Computed values

fcc Rh Σ7 (321)[-111] symmetrical tilt boundary containing O, X_Rh substitutional at the GB, distance to GB plane 0.7 Å, one X atom per 0.81 nm² | r2SCAN meta-GGA (remark: this method missed its lab check) | segregation energy from an interstitial site in bulk Rh (negative if bound): -0.89 eV
H segregant at the N-terminated Rh(111)/WC-type TaN(0001) coincidence interface, interfacial solute density of one atom per 1.00 nm², 16:13 surface cells in coincidence at 13.9°, TaN side strained by 1.5% and 1.5% | RPBE (remark: not checked against measurements; an idealized interface, with no sites tried inside the TaN) | segregation energy from an interstitial site in bulk Rh (negative if bound) (most stable site): -0.25 eV